First-principles data

Task: estimate the DFT-r2SCAN result for AgIn(SO4)2 [C2/m].
Answer: mean Bader charge (Ag) 0.81 e, mean Bader charge (In) 2.16 e, mean Bader charge (S) 4.09 e and mean Bader charge (O) -1.39 e

Task: estimate the DFT-r2SCAN result for orthorhombic EuDyCuS₃ [Pnma, orthorhombic].
Answer: electrons per atom (filled shells, Eu 5d) 1.4, electrons per atom (filled shells, Eu 4f) 6.9, band centre from the valence band top (filled shells, Eu 4f) -0.07 eV, electrons per atom (filled shells, Dy 5d) 2.0, electrons per atom (filled shells, Cu 3d) 9.7 and band centre from the valence band top (filled shells, Cu 3d) -3.24 eV

Task: estimate the DFT-r2SCAN result for rhombohedral Mg₂Rh₃Sn₂ [R3̄m, rhombohedral].
Answer: states at the Fermi level 0.58 per eV per atom

Q: What does GW (G0W0 from r²SCAN) give for triclinic SrBi₆V₄O₂₀ [P1̄, triclinic]?
A: The calculated band gap is 4.53 eV.